Computed values

compound  symmetry  system  functional  remark  result
polar orthorhombic (Pca21) Hf0.5Zr0.5O2 with Ce on 6.25% of the cation sites  -  clamped to the polar phase's (001) plane at +1% biaxial strain, in its own lowest orientation, one quasi-random Hf15Zr15Ce2O64 cell  LDA  not checked against measurements  smallest of the three pseudocubic lattice parameters 4.993 angstrom; intermediate axis length of the pseudocubic unit cell 5.075 angstrom; long-axis lattice parameter of the pseudocubic cell 5.267 angstrom
the second transition state in the aqueous cleavage of the Si-O bond of Si(C3H7)(OH)2-OSiH3 (a cluster model of a low-k film or a silane's monolayer) by water (helped by H3PO4)  -  3 further explicit waters, etchant at 1 mol/L, associative path; at this point: Si-O breaks and 2 H transfers  B3LYP-D4/C-PCM  -  Si–O(leaving group) distance 1.925 angstrom; magnitude of the imaginary frequency ν‡ 275 cm⁻¹
rearrangement of adsorbed Ta(NH)I4 to adsorbed Ta(HI)NI3 on the N-terminated (10-11) surface of ε-TaN  -  -  optB88-vdW//rev-vdW-DF2  the same calculation in rev-vdW-DF2 missed its lab check; probably too high; only an estimate, as no saddle converged; the top lies below the separated reactants or products  intrinsic activation energy of the surface step, from the adsorbed reactant 1.58 eV
α-cristobalite SiO2(101) with mixed OSiMe3/OH termination (2.4 and 2.4 nm⁻², respectively)  -  etch step (*O)Si(CH3)3 + HF(g) + HF(g) → *OH + HF(g) + SiF(CH3)3(g) (HF breaking the last Si-O back bond, with a second HF as the proton's relay), periodic surface cell, 1.63 nm² in area  RPBE//r2SCAN+rVV10  r2SCAN+rVV10 missed its lab check on barriers; a higher saddle may lie on the way  Ea from the adsorbed state 1.44 eV; energy of the transition state relative to the isolated reactants 1.06 eV; ETS − E_products(ads) 2.61 eV
H2S on clean Ru(0001)  -  coverage 0.99 per nm², reacted: split into S (on Ru) and 2 × H (on Ru), 2 S-H bonds opened  vdW-DF2  the same calculation in r2SCAN+rVV10 missed its lab check; other products may be lower  reactive adsorption energy E_ads vs. gas-phase adsorbate (more negative = stronger binding) -2.72 eV
elementary step H2* → 2H* on Mo(110) in the presence of 2.9 (CH3)3CN* per nm²  -  slab area 1.75 × 10⁻¹⁴ cm² per cell  harmonic transition-state theory on r2SCAN+rVV10//rev-vdW-DF2  the same calculation in rev-vdW-DF2 missed its lab check on clean surfaces' barriers  log10 of the reverse rate constant in s⁻¹ at 300 °C, per site at unit coverages 2.4; log₁₀ of the reaction probability per gas-surface collision at 300 °C, without blocking by the layer 0.0
In-Ga-Zn oxide (amorphous, 5:1:6 metal atomic ratio)  -  O atom (bonded to 1 In and 2 Zn at 1.89 to 2.09 Å), pristine, quenched model 3  HSE06 on r2SCAN geometries  such values missed their lab check; a learned potential made the glass  electric quadrupole coupling constant C_Q of the O-17 nucleus 5.03 MHz
an isolated pair of neutral He and Sn atoms  -  lowest electronic state found, head-on collision, by centre-of-mass energy  scalar-relativistic r2SCAN  not checked against measurements  apsis of the collision at 1000 eV 0.2832 angstrom; apsis of the collision at 3000 eV 0.1605 angstrom
one Pd atom on free-standing monolayer 1H-WSe2 with a vacancy of one W and all its six Se neighbours  -  -  RPBE on r2SCAN+rVV10 geometries  the same calculation in r2SCAN+rVV10 missed its lab check; the empty opening is metastable  E_ads at the most favorable site, referenced to the isolated atom, positive for binding 4.18 eV; ETS (through-sheet penetration, free atom = 0) -4.06 eV; ΔE_min (ref. adatom on pristine sheet) -3.02 eV; energy relative to an adatom on the pristine sheet at the transition state for passing through -2.90 eV
cubic boron arsenide  F-43m, no. 216  Frank partial bounding an extrinsic stacking fault, Burgers vector 1/3⟨111⟩, line along ⟨110⟩, fault plane (111), core structure: 5/7 ring, with every atom fourfold, dipole array with cores 17 Å apart  r2SCAN  the same calculation in HSE06 missed its lab check; the cell has little or no gap, so it may not be converged; bands overlap or are partly filled  highest occupied level relative to the bulk VBM, over both cores (bulk band gap 1.4 eV) 0.25 eV; E_LUMO − E_VBM(bulk), lowest over both cores (bulk Eg = 1.4 eV) 0.24 eV
Si dangling bond back-bonded to two N and one O near the Si2N2O/Si(001) interface  -  3.5 Å into the amorphous Si2N2O from interface 1, total charge 0, reaction: Si• + HCl → Si-Cl + H  r2SCAN+rVV10  one path at one site in one model; an end point may not be fully relaxed; the path dips below its start; the products have a lower arrangement; not checked against measurements  energy difference between final and initial states, E_f − Ei 0.11 eV
neutral Sb atom interacting with a neutral Re atom in vacuum  -  lowest-energy state found, with respect to the isolated atoms  scalar-relativistic MP2  not checked against measurements; lacks spin-orbit coupling, which matters here  interatomic potential energy U(r) at r = 1.1 Å 191.1 eV; interatomic potential energy U(r) at r = 1.2 Å 124.1 eV; interatomic potential energy U(r) at r = 1.3 Å 80.94 eV; interatomic potential energy U(r) at r = 1.4 Å 53.23 eV; interatomic potential energy U(r) at r = 1.5 Å 35.14 eV; interatomic potential energy U(r) at r = 1.6 Å 22.33 eV